DFT results

Ta₂Al₂C (P3̄m1, trigonal) / r²SCAN / density 9.52 g/cm³ / energy above competing phases 181 meV/atom / cohesive energy 6.50 eV/atom / states at Fermi level 0.58 per eV per atom
SrInP (P4/nmm, tetragonal) / r2SCAN+rVV10 / density 4.52 g/cm³ / energy above competing phases 53 meV/atom / cohesive energy 3.59 eV/atom / states at Fermi level 0.21 per eV per atom
Ba₄Au₇(BF₄)F₂₈ (P1, triclinic) / r²SCAN / density 5.85 g/cm³ / energy above competing phases 8 meV/atom / cohesive energy 3.78 eV/atom
Sc8As4Se3 (C2/m) / r2SCAN+rVV10 / density 4.70 g/cm³ / energy above competing phases 55 meV/atom / cohesive energy 5.21 eV/atom / states at Fermi level 0.47 per eV per atom
NaLi6Au5 (Immm) / r²SCAN / density 9.27 g/cm³ / cohesive energy 2.77 eV/atom / states at Fermi level 0.25 per eV per atom
La₃CoZn (C2/m, monoclinic) / r²SCAN / density 6.73 g/cm³ / energy above competing phases 57 meV/atom / cohesive energy 3.71 eV/atom / states at Fermi level 0.68 per eV per atom
beta1-potassium hexafluorouranate(IV) / r2SCAN+rVV10 / density 5.30 g/cm³ / energy above competing phases -25 meV/atom / cohesive energy 5.16 eV/atom [measured: density 5.123 g/cm³ (β1, single crystal, calculated from X-ray cell, X-ray diffraction)]
Zr₂N (P4₂/mnm, tetragonal) / r²SCAN / density 6.74 g/cm³ / energy above competing phases -35 meV/atom / cohesive energy 6.76 eV/atom / states at Fermi level 0.44 per eV per atom
CuHgGaTe₃ (Cm, monoclinic) / r2SCAN+rVV10 / density 6.75 g/cm³ / energy above competing phases 12 meV/atom / cohesive energy 2.81 eV/atom / states at Fermi level 0.00 per eV per atom
SnSe3 (P21/m) / rev-vdW-DF2 / density 5.34 g/cm³ / energy above competing phases 79 meV/atom / states at Fermi level 0.10 per eV per atom
NaHf₃N₄ (P6₃/mmc, hexagonal) / r²SCAN / density 10.32 g/cm³ / cohesive energy 6.61 eV/atom / states at Fermi level 0.148 per eV per atom
Cd₄MnTeSe₄ (I4̄, tetragonal) / r2SCAN+rVV10 / density 5.47 g/cm³ / energy above competing phases 16 meV/atom / cohesive energy 2.91 eV/atom